Calculated properties

Within r2SCAN+SOC, neutral P on the As site (site 1 of 2) in monoclinic In3Ga2P3As2 (Cm) (30-atom cell, from the pure elements) (remark: doubtful: it includes the strain energy of another functional's geometry) is found to have a defect formation energy of 0.01 eV.

A neutral Mg vacancy (site 1 of 2) in Mg (R-3m) (27-atom cell, from the pure elements) was studied in LAK (remark: doubtful: it includes the strain energy of another functional's geometry), where its defect formation energy equals 1.03 eV.

Within DFT (PBE), a neutral Cd vacancy (next to 1 S and 3 Te) in Cd3S2Te (P3m1) (under -3% of biaxial strain in the (0001) plane (on the ordered crystal's own axes), 24-atom cell, from the pure elements) (remark: doubtful: it includes the strain energy of another functional's geometry) is found to have a defect formation energy of 0.19 eV.

A neutral In vacancy in cubic InAs (F-43m) (32-atom cell, As-rich) was studied in DFT (PBEsol), where its defect formation energy equals 2.97 eV.

A neutral Zr vacancy in cubic ordered Hf0.25Zr0.75C (Pm-3m) (32-atom cell, from the pure elements) was studied in PET-MAD-S 1.6 (machine-learned potential), where its defect formation energy equals 9.04 eV.

Within DFT (PBE), neutral In on the As site (site 1 of 3) in trigonal ordered InP0.25As0.75 (P3m1) (32-atom cell, from the pure elements) is found to have a defect formation energy of 1.78 eV.

A neutral S vacancy in pyrite-type CuS2 (24-atom cell, S-rich) was studied in DFT (PBE), where its defect formation energy equals 0.88 eV.

Neutral Sn on the Si site in orthorhombic ordered Sn0.5Si0.5O2 (Cmmm) (24-atom cell, from the pure elements) was studied in DFT (PBE) (remark: doubtful: it includes the strain energy of another functional's geometry), where its defect formation energy equals 3.60 eV.

A neutral Ni-on-Al antisite (14-fold site) in Ru2CoNiAl4 (R-3m) (32-atom cell, from the pure elements) was studied in DFT (PBEsol), where its defect formation energy equals 2.07 eV.

A neutral interstitial O atom in trigonal ScIn2Al3N6 (P3m1) (36-atom cell, from the pure elements) was studied in DFT (PBEsol), where its defect formation energy equals -1.11 eV.

Within PET-OMat-S+D3(BJ) (machine-learned potential), neutral Cu on the Sc site in monoclinic ScCu2AlO4 (P2/m) (32-atom cell, from the pure elements) is found to have a defect formation energy of 7.32 eV.

A neutral interstitial Li atom in orthorhombic YAl2N3 (Cmc2_1) (36-atom cell, from the pure elements) was studied in AM05 (remark: doubtful: it includes the strain energy of another functional's geometry), where its defect formation energy equals 1.98 eV.

Within DFT-LDA, neutral S on the Cu site in rhombohedral CuCrS2 (R3m) (under +3% of biaxial strain in the (0001) plane, 28-atom cell, from the pure elements) is found to have a defect formation energy of 0.63 eV.

Within DFT (PBEsol), neutral B on the Al site in monoclinic FeAl2B6 (C2/m) (27-atom cell, from the pure elements) is found to have a defect formation energy of 2.07 eV.

Neutral In on the Al site in orthorhombic Cu2InAlO4 (Pnnm) (32-atom cell, from the pure elements) was studied in DFT (r2SCAN) (remark: doubtful: it includes the strain energy of another functional's geometry), where its defect formation energy equals 3.53 eV.

Within MACE-MPA-0 (machine-learned potential), neutral In on the Sc site in hexagonal ordered Sc0.5In0.5N (P-6m2) (32-atom cell, from the pure elements) is found to have a defect formation energy of 3.98 eV.

Within DFT (r2SCAN), a neutral O vacancy (next to 1 Ge, 1 Si and 1 Sn) in Ge2SnSiO8 (Immm) (36-atom cell, from the pure elements) (remark: doubtful: it includes the strain energy of another functional's geometry) is found to have a defect formation energy of 5.01 eV.

Within SCAN, neutral Sn on the Mg site in cubic Mg2Sn (24-atom cell, Sn-rich) (remark: doubtful) is found to have a defect formation energy of 0.60 eV.

A neutral Ga vacancy (site 3 of 3) in InGa3P3As (P1) (32-atom cell, from the pure elements) was studied in DFT (r2SCAN), where its defect formation energy equals 4.63 eV.

A neutral F interstitial in 2H-WSe2 (P63/mmc) (under +2.4% of biaxial strain in the (0001) plane, 24-atom cell, Se-rich) was studied in PBE+D3(BJ), where its defect formation energy equals -0.16 eV.

A neutral Cu vacancy in orthorhombic CuInPI (I2_12_12_1) (32-atom cell, from the pure elements) was studied in DFT (PBEsol), where its defect formation energy equals 0.74 eV.

Within vdW-DF-cx, neutral Ga on the Al site in monoclinic Ga2Al2GeO8 (C2/m) (26-atom cell, from the pure elements) (remark: doubtful: it includes the strain energy of another functional's geometry) is found to have a defect formation energy of 3.23 eV.

A neutral P vacancy in orthorhombic Au2PbP2 (Cmcm) (30-atom cell, from the pure elements) was studied in rev-vdW-DF2 (remark: doubtful: it includes the strain energy of another functional's geometry), where its defect formation energy equals 2.17 eV.

A neutral lattice vacancy in diamond-cubic Ge (Fd-3m) (54-atom cell, from the pure elements) was studied in DFT (PBEsol), where its defect formation energy equals 2.13 eV. Experiment gives Ge (Fd-3m) a vacancy formation energy of 192.9 kJ/mol.